Computed values

HgPt3Th(001) surface in I4/mmm, no. 139, alt. termination; r2SCAN+rVV10; E_surf: 1.37 J/m2
K2NbTe8Zr11(010) surface in Pmma, no. 51; r2SCAN; E_surf: 0.23 J/m2
CaNiPtSi2(001) surface in I4mm, no. 107, NM calculation; r2SCAN; E_surf: 1.30 J/m2
α-ditantalum carbide(0001) surface; r2SCAN+rVV10; E_surf: 3.43 J/m2
AcAgSi in I41md, (101) surface; r2SCAN; E_surf: 1.13 J/m2
β-NbRu(110) surface; r2SCAN; E_surf: 1.97 J/m2
BePtSr(110) surface in P2_13, no. 198; r2SCAN+rVV10; E_surf: 0.95 J/m2
lanthanum monosilicide(010) surface in Cmcm, no. 63; r2SCAN; E_surf: 0.71 J/m2
ZrCu2Cd in Fm-3m, (110) surface; PBE; E_surf: 1.50 J/m2
As2CsZn2(001) surface in I4/mmm, no. 139; r2SCAN+rVV10; E_surf: 0.41 J/m2
Pt3Si(110) surface in I4/mcm, no. 140; r2SCAN; E_surf: 1.68 J/m2
BSnTh3(110) surface in Pm-3m, no. 221; r2SCAN+rVV10; E_surf: 1.32 J/m2